Calculated properties

- monoclinic HfO2 (P21/c), niobium at the hafnium position complexed with strontium at the hafnium position (Nb_Hf–Sr_Hf), charge -2, spin 1/2, about C1 symmetry, nucleus: Hf with 7 O at 2.04 to 2.25 Å, 3.55 Å from the atom with the most spin: PBEsol on HSE06 geometries (remark: hardly checked against measurements for such a metal; the isotropic part lacks core polarization) isotropic ¹⁷⁷Hf hyperfine coupling a 6.24 MHz, axial ¹⁷⁷Hf hyperfine coupling b (A∥ = a + 2b) 0.26 MHz